BiTe<sub>2</sub> (C2/m, No. 12) / PET-OMat-S (machine-learned potential) / volume per atom: 35.7 A^3/atom
In<sub>2</sub>NiZr<sub>3</sub> (P-3m1, No. 164) / DFT (r2SCAN) / lowest q = 0 optical phonon frequency ν<sub>opt</sub> (minus sign if imaginary): -114.2 cm^-1
HfSe<sub>2</sub>Te<sub>2</sub>W (P3m1, No. 156), fixed VWSe<sub>2</sub>Te<sub>2</sub> cell / DFT-LDA / mean density of states in a window of roughly ±0.2 eV centred on E<sub>F</sub>: 0.415 states/eV per atom
BaBiO<sub>6</sub>Ta (P312, No. 149) / r2SCAN+D3(BJ)-ATM / heat of formation: -2.36 eV per atom
HfZn (P4/mmm) / DFT (PBEsol) / volume per atom: 17.3 A^3/atom
Nb<sub>2</sub>TaW<sub>3</sub> (P2/m, No. 10) / hybrid DFT (HSE06) / volume per atom: 16.7 A^3/atom
K2HfI6 (R-3) / vdW-DF / volume per atom: 45.3 A^3/atom
PbZn2HgSe2Te2 (Cm) / AM05 / calculated lowest direct bandgap: 1.059 eV
Ti3Co2Cu (P-3m1) / EAM (force field) / volume per atom: 14.3 A^3/atom
Ta2NbN3 (Cm) / PET-OMAD-S (machine-learned potential) / heat of formation: -1.36 eV per atom
BaSr7Pb16 (Pm) / DFT (PBEsol) / theoretical density: 8.553 g/cm3 / average distance from each atom to its closest neighbor: 3.233 Å / unit cell dimension a: 9.378 Å / unit cell dimension b: 7.108 Å / length of lattice vector c: 11.84 Å / lattice angle β of the conventional cell: 90.66 deg
Ge<sub>3</sub>Si<sub>7</sub> (Imm2, No. 44), under uniaxial strain of +1% in the [010] direction, other dimensions fixed / r2SCAN+rVV10 / E(ε) − E(0): 1.191 meV per atom / axial stress under uniaxial loading (tensile positive): 1.826 GPa
As<sub>4</sub>Ga<sub>3</sub>In<sub>2</sub>Sb (R3m, No. 160) / DFT (r2SCAN) / theoretical density: 5.433 g/cm3 / average distance from each atom to its closest neighbor: 2.530 Å / unit cell dimension a: 4.193 Å / length of lattice vector c: 51.80 Å / In-site bond length averaged over the 4 nearest neighbours: 2.657 Å
Cs2Pd2PtSe4 (Fmmm), -1.5% biaxial strain in the (010) plane / DFT (r2SCAN) / static dielectric constant κ: 9.3
AsB<sub>5</sub>N<sub>3</sub>P (Imm2, No. 44), under biaxial strain of +1.5% in the (100) plane / DFT (r2SCAN) / E(ε) − E(0): 6.858 meV per atom / average in-plane normal stress (+ tensile, − compressive): 8.924 GPa
α-iron disilicide, under biaxial strain of -1.6% in the (001) plane / PET-OMat-S (machine-learned potential) / E(ε) − E(0): 7.823 meV per atom / average in-plane normal stress (+ tensile, − compressive): -6.463 GPa